NaScS2 in R-3m / DD-r2SCANH / excess of the least direct gap over the band gap by DD-r2SCANH 0.94 eV
CdZn4Te5 in P3m1 / DD-r2SCANH with spin-orbit coupling / excess of the least direct gap over the band gap by DD-r2SCANH 0.00 eV
HfTiO4 in P2/c / DD-r2SCANH with spin-orbit coupling / excess of the least direct gap over the band gap by DD-r2SCANH 0.04 eV
Sc2O2(SeO3) in P21/c / DD-r2SCANH with spin-orbit coupling / excess of the least direct gap over the band gap by DD-r2SCANH 0.07 eV
SmOI in P4/nmm / DD-r2SCANH (remark: 4f levels left out) / excess of the least direct gap over the band gap by DD-r2SCANH 0.25 eV
W(N3)6 in P-3 / DD-r2SCANH with spin-orbit coupling / excess of the least direct gap over the band gap by DD-r2SCANH 0.01 eV
Cs4BaCaH8 in Cmmm / DD-r2SCANH with spin-orbit coupling / excess of the least direct gap over the band gap by DD-r2SCANH 0.01 eV
ZrTaRu2SbTe in P-4m2 / DD-r2SCANH with spin-orbit coupling / excess of the least direct gap over the band gap by DD-r2SCANH 0.83 eV
KSr4Al3(BO3)6 in R-3 / DD-r2SCANH with spin-orbit coupling / excess of the least direct gap over the band gap by DD-r2SCANH 0.00 eV
Mg2SnSe3 in C2/c / DD-r2SCANH with spin-orbit coupling / excess of the least direct gap over the band gap by DD-r2SCANH 0.35 eV
Cd3Zn7Al4Se15 in P1 / DD-r2SCANH with spin-orbit coupling / excess of the least direct gap over the band gap by DD-r2SCANH 0.06 eV
PbTiI6 in P-3m1 / DD-r2SCANH with spin-orbit coupling / excess of the least direct gap over the band gap by DD-r2SCANH 0.02 eV
LuCdAsSe in Pnma / DD-r2SCANH with spin-orbit coupling / excess of the least direct gap over the band gap by DD-r2SCANH 0.08 eV
CaMgS2 in R-3m / DD-r2SCANH / excess of the least direct gap over the band gap by DD-r2SCANH 1.06 eV
ScAlGe3O9 in P-1 / DD-r2SCANH with spin-orbit coupling / excess of the least direct gap over the band gap by DD-r2SCANH 0.00 eV
double perovskite Ca2MgWO6 / DD-r2SCANH with spin-orbit coupling / excess of the least direct gap over the band gap by DD-r2SCANH 0.05 eV